First-principles data

Crystal  Space group  Case  Functional  Remark  Result
NbW$_3$SSe$_7$  Pm  Se$_\text{W}^{×}$ defect (site 2 of 3), calculated in a cell of 24 atoms  GFN1-xTB (tight binding)  -  density of states within about 0.4 eV of the Fermi energy 0.502 states/eV per atom
CuAsSe$_2$  Pnma  2D sheet, 1L  HSE12s+SOC  -  ionization potential (IP) 4.93 eV
InRhF$_6$  R-3  Mn$_\text{Rh}$ defect, 1 of 4 replaced  PBEsol+DMFT  -  max. long-lived d moment (PM state) 4.802 μ_B; highest instantaneous on-site magnetic moment of the d electrons 4.820 μ_B
BaPtTe  P6$_3$/mmc  (11-20) facet, film thickness 6.9 Å  HSE06 hybrid DFT  -  calculated E$_g$ 1.09 eV
VSnS$_4$  P2$_1$/c  (001) facet, film thickness 6.2 Å  HSE12  -  calculated E$_g$ 2.08 eV
Pb$_7$S$_5$Se$_2$  P-1  (110) facet, film thickness 8.2 Å  HISS  -  electron affinity (EA) 3.42 eV
CdAlAsSe  R3m  (11-20) surface, 6.2 Å film  TASK  -  calculated lowest direct bandgap 1.895 eV
Ta7V6  R-3m  (10-11) surface, 8.6 Å film  r2SCAN+rVV10  -  workfunction 4.18 eV
Ti3VAl2N2  P3m1  (11-20) surface, 4.4 Å film  r2SCAN meta-GGA  -  density of states within about 0.2 eV of the Fermi energy 0.528 states/eV per atom
CoPd$_5$  R32  Fe$_\text{Co}$ defect, 1 of 4 replaced  r2SCAN meta-GGA  -  density of states within about 0.4 eV of the Fermi energy 1.050 states/eV per atom; DOS spin polarization near E$_F$ -36.10 %; net spin magnetization integrated over the cell 15.95 μ_B; highest spin magnetic moment among all atomic sites 3.627 μ_B
WSSe  -  Sb$_\text{W}$ defect (next to 4 S and 2 Se) in a sheet, 25% Sb doping  GFN1-xTB (tight binding)  -  calculated energy gap between occupied and unoccupied states 0.000 eV
HfZr$_2$N  Immm  (010) facet, film thickness 8.8 Å  r2SCAN+SOC  -  density of states within about 0.2 eV of the Fermi energy 0.713 states/eV per atom
MgSnF6  R-3  Sb substituting for Sn, 1 in 4  HSE06 hybrid DFT  -  substitution energy E$_{sub}$ 2.45 eV
BaPdPb$_3$  Fmm2  -  r2SCAN+SOC  -  calculated E$_g$ 0.00 eV
SrSnS$_2$  P2$_1$/m  (100) facet, film thickness 8.4 Å  DFT (PBEsol)  -  surface formation energy 0.50 J m⁻²
Cd$_5$ZnS$_4$Te$_2$  Pmm2  -  PET-OMat-S (machine-learned potential)  -  Voigt–Reuss–Hill shear modulus 17.52 GPa; Young's modulus (Voigt–Reuss–Hill average) 46.82 GPa; highest Gamma-point phonon wavenumber of the calculated cell 268.5 cm^-1; VRH Poisson's ratio 0.336; isotropic aggregate V$_P$ 3.779 km/s; transverse wave speed c$_T$ in a polycrystalline solid 1.879 km/s
L12 NbRu$_3$  -  Co$_\text{Ru}$ defect, 8.33% Co doping  DFT (PBEsol)  -  density of states within about 0.4 eV of the Fermi energy 1.097 states/eV per atom
Ir$_3$Si  I4/mcm  -  DFT-LDA  -  density of states within about 0.4 eV of the Fermi energy 0.613 states/eV per atom
TiPt$_2$Ga  Pmmn  V$_\text{Ga}^{×}$ defect, 32 atoms per supercell, pure elements as reference  r2SCAN+SOC  doubtful: it includes the strain energy of another functional's geometry  formation energy E$_f$ 1.13 eV
Hf$_4$AlC$_2$Se  P-6m2  -  DFT (PBEsol)  -  cell volume per atom 15.9 Å³/atom
MoZn$_3$  Pm-3m  -  r2SCAN meta-GGA  -  cell volume per atom 14.0 Å³/atom
Y$_2$Sc$_3$InN$_6$  Pm  V$_\text{Y}^{×}$ defect (site 1 of 2), calculated in a cell of 24 atoms  r2SCANh  doubtful: the moment doesn't fit the electron count, so bands are partly filled on this k-mesh  calculated largest eigenvalue gap in the neighborhood of the Fermi level 1.255 eV; calculated energy gap between occupied and unoccupied states 0.000 eV; net spin magnetization integrated over the cell 0.500 μ_B; highest spin magnetic moment among all atomic sites 0.231 μ_B
Zn$_8$SSe$_7$  Cm  S$_\text{Se}^{×}$ defect (site 5 of 5), calculated in a cell of 32 atoms  HSE06 hybrid DFT  -  calculated largest eigenvalue gap in the neighborhood of the Fermi level 2.472 eV; calculated energy gap between occupied and unoccupied states 2.472 eV
Ti$_6$Ru$_5$Ir  Immm  Mn$_\text{Ti}$ defect (next to 2 Ir and 6 Ru), 1 of 12 replaced  r2SCAN meta-GGA  -  length of lattice vector a 4.333 Å; lattice parameter b 6.136 Å; lattice constant c 13.03 Å; average of the 8 shortest interatomic distances from the doping site 2.696 Å; ΔV/V (per-atom volumes) -0.117 %
CuMnZrS$_4$  Imma  Cu$_\text{Zr}^{×}$ defect, calculated in a cell of 28 atoms  DFT (PBEsol)  -  density of states within about 0.4 eV of the Fermi energy 0.506 states/eV per atom; DOS spin polarization near E$_F$ 2.97 %; net spin magnetization integrated over the cell 11.87 μ_B; highest spin magnetic moment among all atomic sites 2.926 μ_B
LaPdGa  P-62m  (10-10) surface, 18.6 Å film  optB88-vdW  doubtful: it includes the strain energy of another functional's geometry  surface formation energy 1.23 J m⁻²
Ti3Si5Ge  C2  -  HSE06 hybrid DFT  -  cell volume per atom 14.2 Å³/atom
Au$_{12}$AgZn$_3$  P4/mmm  Ag$_\text{i}^{×}$ defect, calculated in a cell of 32 atoms  HSE12s  -  density of states within about 0.4 eV of the Fermi energy 0.213 states/eV per atom
Ta$_2$S$_3$  P2$_1$/m  (110) facet, film thickness 5.7 Å  HSE06 hybrid DFT  doubtful: this k-mesh is coarse for a metal  ionization potential (IP) 4.64 eV
Hf4PtCu  P2/m  -  r2SCAN meta-GGA  -  calculated E$_g$ 0.00 eV
RhNi$_4$Cu$_4$  I4/mmm  (110) facet, film thickness 10.7 Å  r2SCAN meta-GGA  -  avg. NN distance r$_{NN}$ 2.467 Å; distance between the top and bottom atomic planes of the slab 8.865 Å; separation of the closest pair of atoms 2.440 Å
Y$_6$Bi$_3$TeSe$_2$  C2/m  (010) facet, film thickness 19.2 Å  r2SCAN+SOC  -  density of states within about 0.2 eV of the Fermi energy 0.475 states/eV per atom